DFT (r2SCAN) predicts that the (110) surface of fergusonite YNbO4 (C2/c) (ending in YO over O) has an E_surf of 1.25 J m⁻².
DFT (r2SCAN) predicts that a (0001)-oriented surface of AlB2 (aluminum boride) (P6/mmm, hexagonal) (terminated by Al over 2 B) has a work function Φ of 4.44 eV.
r²SCAN with HSE06 band edges predicts that a native oxygen interstitial (O_i) in Ca3WO6 (calcium tungsten oxide) (P2_1/c, monoclinic) (remark: further charges may be stable) has a number of unpaired spins in charge state +2 of 0.00, a number of unpaired spins in charge state +1 of 1, a number of unpaired spins in charge state 0 of 0.00 and a number of unpaired spins in charge state -2 of 0.00.
DFT (r2SCAN) predicts that a (001)-oriented surface of Ba2UO2(PO4)2 (C2/m, monoclinic) (terminated by O over O and Ba) has an E_surf of 0.38 J m⁻².
DFT (r2SCAN) predicts that a self-trapped electron in SrCuSF (P4/nmm) (remark: no self-trapped carrier was found) has a self-trapping energy of 0.00 eV.
r²SCAN+rVV10 predicts that a neutral arsenic vacancy defect (VAs) in alpha-As2Se3 (4e site (0.11, 0.18, 0.49), under As-rich conditions) (remark: ends as Se on As's site beside a vacancy of Se) has a formation energy without structural relaxation of 3.09 eV and a change in total magnetization of 1 Bohr magnetons.
r²SCAN+rVV10 gives the Ba-Sr-Pd-Ga compound BaSrPdGa (R3m, rhombohedral) an E_exf per unit area of 34.2 meV Å⁻², an energy per atom required to isolate a layer from the bulk of 148 meV atom⁻¹, an exfoliation energy from a more stable stacking of 34.7 meV Å⁻², a monolayer density of states at the Fermi level of 0.77 per eV per atom and a work function of the layer of 2.75 eV.
DFT (r2SCAN) gives a (112)-oriented surface of scheelite-type ScVO4 (I4_1/a, tetragonal) (terminated by O over 2 O, from the bulk band edges) an ionization potential of 7.91 eV.
r²SCAN+rVV10 with HSE06 band edges gives a substitutional aluminum impurity at the tin site (AlSn) in Ag2CdSnSeS3 (Cm, monoclinic) a transition level ε(0/-1) measured from the VBM of 0.06 eV and a transition level ε(0/-1) measured down from the CBM of 1.06 eV.
r²SCAN+rVV10 predicts that a (01-1)-oriented surface of Pd2CrO6 (palladium chromium oxide) (P-1, triclinic) (terminated by 3 O over Pd2Cr) has an energy per unit area to cleave the crystal of 27.1 meV Å⁻² and a mean tensile surface stress (τ11 + τ22)/2 of 0.3 N/m.
r²SCAN with HSE06 band edges gives a substitutional magnesium impurity at the aluminum site (MgAl) in TlAlGeS3 (P2_1/m, monoclinic) (at the chemical potential limit most favorable to the defect) a formation energy with the Fermi level at midgap of -0.13 eV.
hybrid DFT (HSE06) predicts that a (110)-oriented surface of CuAlTeSe (Cc, monoclinic) (terminated by Te over Al, from the bulk band edges) has a conduction band minimum below the vacuum level of 3.57 eV.
DFT (r2SCAN) predicts that a dilute La solute in Ta2GaC MAX phase (P63/mmc) (remark: it replaces Ta) has a ΔH_sol at saturation of 3.95 eV and a volume change ΔV of 15.5 Å³ per solute atom.
hybrid DFT (HSE06) predicts that a substitutional lanthanum impurity at the barium site (LaBa) in Ba2GaNbO6 (barium gallium niobium oxide) (Fm-3m, cubic) (remark: further charges may be stable) has a transition level ε(+1/0) measured from the VBM of 4.14 eV and a transition level ε(+1/0) measured down from the CBM of 0.67 eV.
DFT (r2SCAN) gives a neutral Sb vacancy in Ba3ZnSb2O9 (P63/mmc) (Sb-rich) a ΔEf of 8.29 eV.
r²SCAN with HSE06 band edges predicts that a zinc-on-silicon antisite defect (ZnSi) in chalcopyrite ZnSiP2 (I-42d, tetragonal) (at the chemical potential limit most favorable to the defect) has a formation energy with the Fermi level at midgap of 0.89 eV.